First-principles data

Task: estimate the RPBE result for a single Ru adatom on Mo(110) with Mn in a quarter of its top layer (remark: not checked against measurements; the added element's arrangement is assumed).
Answer: ΔE_hop, easy direction 0.649 eV

Task: estimate the r2SCAN+rVV10 result for a single Mo adatom on Cu(111) with Ag in a quarter of its top layer (remark: not checked against measurements; the added element's arrangement is assumed).
Answer: ΔE_hop, easy direction 0.345 eV

Q: What does RPBE give for an isolated Cu atom adsorbed on Rh(111) covered by two pseudomorphic Ir overlayers (remark: not checked against measurements; the added element's arrangement is assumed)?
A: The ΔE_hop, easy direction is 0.129 eV.

Task: estimate the r2SCAN+rVV10 result for a single W adatom on a 3% biaxially compressed W(110) surface (remark: not checked against measurements).
Answer: ΔE_hop, easy direction 0.946 eV